First-principles data

r2SCAN+U+rVV10 run on orthorhombic VCl3 (Fddd) finished: spin polarisation of a current along its best direction = 0.0 %, largest altermagnetic splitting = 0.00 eV, mean altermagnetic splitting = 0.000 eV, lead of the best altermagnetic order over the best other = -1.4 meV per magnetic atom
r2SCAN meta-GGA run on cubic EuY2O4 (Fd-3m) finished: energy of formation = -3.61 eV per atom
an optimally tuned hybrid (PBE-based) run on monoclinic Li2Al2SeSCl4 (C2) finished: tuned share of exact exchange at short range = 42.9 %, spread of the Wannier function that it's tuned on = 2.03 Å²
PBEsol, harmonic run on tetragonal CsCuMoSe4 (I-4), element: Cs finished: lowest optical phonon at Γ (negative if imaginary) by PBEsol = 46 cm⁻¹, highest phonon at Γ without the LO shift by PBEsol = 344 cm⁻¹, lowest phonon among the waves that double the cell (negative if imaginary) by PBEsol = 27 cm⁻¹, most imaginary phonon (negative, or 0 if there is none) by PBEsol = 0 cm⁻¹, top of the phonon spectrum by PBEsol = 353 cm⁻¹, mean phonon frequency by PBEsol = 142 cm⁻¹
r2SCAN+U run on CoVAs2O6 (P4122) finished: largest atomic moment = 2.49 μB, magnetisation = 0.00 T, lead of parallel spins over the best other order = -31 meV per magnetic atom
r2SCAN meta-GGA run on cubic MgAuIn (F-43m) finished: net moment = 0.00 μB per atom
HSEsol run on tetragonal K2PdCl5 (P4/mmm) finished: volume = 28.2 Å³ per atom
DD-r2SCANH with spin-orbit coupling run on monoclinic CsRb2BiF6 (P21) finished: calculated band gap = 8.14 eV
r2SCAN+U run on rhombohedral ScCrO3 (R3c) finished: volume = 10.6 Å³ per atom
r2SCANh run on tetragonal Na2PtH4 (P4/mmm) finished: net moment = 0.00 μB per atom
HSE06 hybrid DFT run on B-type Sm2O3 (remark: 4f moments left out) finished: net moment = 0.00 μB per atom
r2SCAN meta-GGA run on tetragonal Cu2Cd3O4Cl2 (I4/mmm) finished: net moment = 0.00 μB per atom
r2SCAN meta-GGA run on hexagonal LiCaSb (P-62m) finished: calculated band gap = 1.30 eV
r2SCAN meta-GGA run on Lu3Zn2Ga3WO14 (P321) finished: density = 7.71 g/cm³, energy above competing phases = 192 meV/atom, cohesive energy = 5.64 eV/atom
r2SCAN+U run on trigonal Co4Sb2O7 (P3m1) finished: net moment = 0.00 μB per atom
r2SCAN meta-GGA run on C-type AlP3O9 finished: electronic permittivity by r2SCAN = 2.56